Compound & Symmetry & System & Functional & Result \\
\hline
ordered Ga$_{0.5}$Al$_{0.5}$N & R$\bar{3}$m & +1% biaxial strain parallel to (0001) & revPBE+D3 & strain energy 3.684 meV/atom; avg. in-plane stress (+ = tension) 6.162 GPa \\
ordered In$_{0.75}$Ga$_{0.25}$S & - & two-dimensional crystal, biaxial strain ε$_∥$ = +1% & DFT (PBE) & CBM effective mass 0.24 mₑ \\